Simulation summary

Calculations on a defect pair of yttrium at the germanium position and yttrium at the germanium position in α-quartz germanium(IV) oxide (charge -1, spin 1/2, about C1 symmetry, nucleus: O with 1 Ge at 1.81 Å, with the most spin) with r2SCAN on HSE06 geometries (remark: this charge is never the stable one; in a test radical the isotropic part was over 25% off the all-electron value) yield a Fermi contact hyperfine coupling a_iso of ¹⁷O of -93.3 MHz and a ¹⁷O dipolar hyperfine coupling T (A∥ = a_iso + 2T) of -130 MHz. With HSE06 on r2SCAN geometries, we obtain for an O atom (bonded to 2 In and 1 Ga; 3.18 Å from the defect) at an O vacancy holding two H (charge 0; as two H on metals; the missing O was bonded to 2 In and 1 Ga; nearest metals Ga at 1.7 Å, In at 2.2 Å, In at 2.2 Å, In at 3.6 Å and Ga at 3.7 Å) in amorphous InGaO_x (In/Ga = 1/1) (remark: such values missed their lab check; a learned potential made the glass) a ¹⁷O QCC (C_Q) of 3.93 MHz.